[DD-RSH-CAM] In2Al3P4As (Imm2): calculated E_gap = 2.19 eV